Crystal	Symmetry	Case	Theory	Remark	Result
CaSr3Zn2	P4mm, no. 99	-	SCAN	doubtful: it includes the strain energy of another functional's geometry	heat of formation -0.16 eV/atom
GaPSe4	P-42c, no. 112	at 0.5 GPa	HSE06+D3	-	volume change -3.813 %